Simulation summary

Task: estimate the rev-vdW-DF2 result for SiOH/Ru(0001) (remark: this method missed its lab check).
Answer: formation energy (against H2O(g), SiH4(g) and H2(g)) -2.55 eV

Task: estimate the rev-vdW-DF2 result for MoHCp2 adsorbed on Mo(321) (remark: this method missed its lab check; some starts fell apart, so it may be short-lived).
Answer: formation energy (against Mo(s), CH4(g) and H2(g)) 6.90 eV

Task: estimate the r²SCAN result for F on O's site in amorphous InGaZnO4 (cooled at 270 K/ps) (at an O site originally bonded to Ga at 1.88 Å, In at 2.18 Å, Ga at 2.22 Å, In at 2.30 Å, Fermi level at the conduction band minimum, against ½F2 and ½O2) (remark: a learned potential made the glass; not checked against measurements; one site in one model; may include the glass's own relaxation).
Answer: formation energy (charge +1) -0.70 eV

Task: estimate the HSE06 result for interstitial molecular N₂ in amorphous indium gallium oxide (In:Ga = 3:1) (at a site beside a void where it rests at charge 0 as an N2 molecule, with N bonded to In at 2.60 Å, and N bonded to In at 2.49 Å, Fermi level at the conduction band minimum, against N2 gas) (remark: a learned potential made the glass; not checked against measurements; without dispersion; one site in one model).
Answer: formation energy (charge 0) 2.09 eV

Task: estimate the rev-vdW-DF2 result for CH2CHCH2 adsorbed on Co/Si-terminated CoSi(100) precovered with 12.8 Si per nm² (1.17 nm² cell) (remark: this method missed its lab check on clean surfaces; the surface itself rearranges).
Answer: formation energy (against CH4(g) and H2(g)) 1.99 eV and change in adsorption energy from the clean surface (positive if weaker) 0.15 eV

Q: What does r²SCAN+rVV10//rev-vdW-DF2 give for CH3C(N)NCHO adsorbed on Cu(111) (remark: the same calculation in rev-vdW-DF2 missed its lab check)?
A: The formation energy (against CH4(g), NH3(g), H2O(g) and H2(g)) is 4.75 eV.

Q: What does r²SCAN+rVV10//rev-vdW-DF2 give for Ir(cyclo[C(CHCH3)CHCHCHCH])(chd) adsorbed on Ir(111) (chd: 1,3-cyclohexadiene) (remark: the same calculation in rev-vdW-DF2 missed its lab check)?
A: The formation energy (against Ir(s), CH4(g) and H2(g)) is 11.47 eV.

Task: estimate the optB88-vdW//rev-vdW-DF2 result for cyclo[C(CH3)CHC(CH3)OSiO] adsorbed on Rh(111) (remark: the same calculation in rev-vdW-DF2 missed its lab check).
Answer: formation energy (against CH4(g), H2O(g), SiH4(g) and H2(g)) 2.09 eV